DFT results

antiperovskite La3InN in Pm-3m, +3% biaxial strain in the (001) plane
functional: AM05
N(E) within ~0.2 eV of EF: 0.533 states/eV per atom
total energy per atom referenced to zero strain: 21.83 meV/atom
mean biaxial stress (tension positive): 4.091 GPa

CoFCl in P21/m, spins 90° spiral
functional: DFT (LDA)
magnetic moment: 0.0 μ_B/atom

Sr5Ge3O8 in I4mm, No. 107
functional: mBJ
absorption edge at α = 10 μm⁻¹: 2.922 eV
optical reflectance for 589 nm light: 16.31 %
index of refraction at 589 nm: 2.355
extinction coefficient κ (λ = 589 nm): 0.000
index of refraction at 193 nm: 1.897
extinction coefficient κ (λ = 193 nm): 0.835

HgGdAsO in P4/nmm, No. 129
functional: LC-ωPBE
maximum local spin moment: 6.812 μB

Al2Zn2Ti2Hf in Cm, No. 8, Cm order with 50% unlike pairs
functional: DFT-HSE06
N(E) within ~0.4 eV of EF: 0.543 states/eV per atom

Pb2In2S3Po2 in P-3m1
functional: PET-MAD-S 1.6 (machine-learned potential)
remark: doubtful: it includes the strain energy of another functional's geometry
enthalpy of formation: -0.5 eV atom⁻¹

GaS (gallium(II) sulfide) in P63/mmc, No. 194, started as NiAs type
functional: DFT-HSE06
calculated band-gap energy: 0.0 eV
measured: GaS (β): band gap 2.5 eV (indirect)

W2TiCr2N5 in P3m1, No. 156, P3m1 order with 10% unlike pairs
functional: DFT-PBEsol
volume: 9 Å^3/atom

Sr2AuHg3 in Imm2
functional: DFT-r2SCAN
volume: 28 Å^3/atom

CoPd4Al5 in P4/mmm
functional: PBEsol+SOC
magnetic moment: 0.1 μ_B/atom

MgCd5Se4Te2 in P3m1, No. 156, -0.8% uniaxial strain along [11-20]
functional: DFT-r2SCAN
volume: 30 Å^3/atom

ZrSeHBr in R3m, No. 160
functional: evGW0@r2SCAN
calculated band-gap energy: 3.0 eV